Computed values

According to r2SCAN, tetragonal As1 La1 Rh1 (I41md, tetragonal) (+1.5% [110] uniaxial strain) has an avg. transverse strain εT of -0.479 %.
According to PBEsol, trigonal Au1 Cu1 Sn2 (P-3m1, trigonal) (-3.6% [0001] uniaxial strain) has an avg. transverse strain εT of 1.051 %.
At the PBE level, trigonal ordered In0.5Al0.5P0.5As0.5 (P3m1, trigonal) (+1.5% [11-20] uniaxial strain) shows an avg. transverse strain εT of -0.380 %.
According to r2SCAN, Ti5NbN6 (P-3m1) (+2.25% uniaxial strain along [1-100]) has an avg. transverse strain εT of -0.567 %.
At the r2SCAN level, tetragonal ordered Si0.5Ge0.25Sn0.25 (P-4m2, tetragonal) (-2% [001] uniaxial strain) shows an avg. transverse strain εT of 0.590 %.
At the PBEsol level, tetragonal Ba3 In2 O6 (I4/mmm, tetragonal) (-2.4% [001] uniaxial strain) shows an avg. transverse strain εT of 0.616 %.
At the PBEsol level, tetragonal Al1 Nb1 O6 Ti1 (P42nm, tetragonal) (+3% [110] uniaxial strain) shows an avg. transverse strain εT of -0.358 %.
At the PBEsol level, hexagonal Al5 C3 N1 (P63/mmc, hexagonal) (-1% [0001] uniaxial strain) shows an avg. transverse strain εT of 0.171 %.